First-principles data

| compound | case | theory | remark | result |
|---|---|---|---|---|
| amorphous phosphosilicate with a 1:8 phosphorus-to-silicon atom ratio (represented by Si32P4O74) | one Xe atom, at rest in the deepest energy well of a single cell, centered 3.23 Å from the closest atom of the undisturbed matrix, with a closest contact of 3.30 Å between Xe and O | r2SCAN+rVV10 | the glass is a bond-switching model | harmonic wavenumber of the guest with the glass held still (highest mode) 70 cm-1; harmonic wavenumber of the guest with the glass held still (2nd highest mode) 60 cm-1; harmonic wavenumber of the guest with the glass held still (3rd highest mode) 20 cm-1 |
| a-SiCN:H with 39 at.% H (modeled as Si36N22C28H54) | one Kr atom, at the TS, bottleneck of one cell, d(center–nearest atom) = 1.09 Å in the unperturbed host, guest–host d_min = 2.51 Å for Kr···H | r2SCAN+rVV10 | the glass is a bond-switching model | harmonic wavenumber of the guest with the glass held still (highest mode) 140 cm-1; harmonic wavenumber of the guest with the glass held still (2nd highest mode) 110 cm-1 |
| amorphous SiO2 with one OH group to six Si (modelled as Si36O75H6) | one NH3 molecule, at one cell's lowest site, centred 2.52 Å from the nearest atom of the undisturbed glass, closest contact N to H 1.65 Å, at rest | r2SCAN+rVV10 | the glass is a bond-switching model | harmonic wavenumber of the guest with the glass held still (highest mode) 3560 cm-1; harmonic wavenumber of the guest with the glass held still (2nd highest mode) 3550 cm-1; harmonic wavenumber of the guest with the glass held still (3rd highest mode) 3440 cm-1; harmonic wavenumber of the guest with the glass held still (4th highest mode) 1650 cm-1; harmonic wavenumber of the guest with the glass held still (5th highest mode) 1630 cm-1; harmonic wavenumber of the guest with the glass held still (6th highest mode) 1140 cm-1 |
| amorphous sp²-bonded BN | one Kr atom, at one cell's lowest site, centred 3.19 Å from the nearest atom of the undisturbed glass, closest contact Kr to B 3.19 Å, at rest | r2SCAN+rVV10 | the glass is a bond-switching model | harmonic wavenumber of the guest with the glass held still (highest mode) 70 cm-1; harmonic wavenumber of the guest with the glass held still (2nd highest mode) 40 cm-1; harmonic wavenumber of the guest with the glass held still (3rd highest mode) 40 cm-1 |